DFT results

formula & symmetry & system & method & result \\
\hline
ZrCu2Ge2 & I4/mmm & - & r2SCAN & crystallographic density D$_{x}$ 7.84 g/cm3; energy relative to competing phases 86 meV per atom; cohesion energy 4.57 eV atom⁻¹; density of states at the Fermi level 0.31 per eV per atom \\
orthorhombic RhIn$_{2}$ & Cmcm & - & r2SCAN & net spin moment 0.00 Bohr magnetons per atom \\
Y7Pt3 & P63mc & interstitial H & r2SCAN & H binding energy (one added atom) 0.99 eV; ΔV$_{rel}$(H_i) 2.4 Å³; ΔM$_{tot}$ of the cell on adding one H atom -1.45 μ_B \\
β-Li$_{3}$TaO$_{4}$ & - & (10$\bar{1}$) surface plane & r2SCAN & γ$_{surf}$ 0.90 J/m2 \\
Ba12Lu22AgInO48 & P1 & - & r2SCAN & volume per atom 15.0 Å³/atom \\
orthorhombic CaAu & Cmcm & - & r2SCAN & incompressibility 53 GPa \\
rhombohedral Sr$_{2}$La$_{2}$O$_{5}$ & R$\bar{3}$m & elements: metals & r2SCAN & minimum site-exchange energy of two unlike atoms 0.40 eV \\
cubic ScZrFe$_{4}$ & F$\bar{4}$3m & - & r2SCAN & ΔH$_{f}$ -0.21 eV atom⁻¹ \\
tetragonal Mg$_{3}$Pt$_{6}$Ga$_{2}$Pb & I4/mmm & - & r2SCAN & crystallographic density D$_{x}$ 13.08 g/cm3; energy relative to competing phases 26 meV per atom; cohesion energy 4.71 eV atom⁻¹; density of states at the Fermi level 0.20 per eV per atom \\
Na2Ba3HgPo2Te2 & P4/nmm & - & r²SCAN+rVV10 & volume per atom 38.3 Å³/atom \\
rhombohedral Hf$_{5}$W$_{2}$C$_{6}$O$_{2}$ & R$\bar{3}$m & (10$\bar{1}$7) surface plane & r2SCAN & WF 4.17 eV \\
KBiTeO6 & P312 & (0001) surface & r2SCAN & ionization potential 5.93 eV \\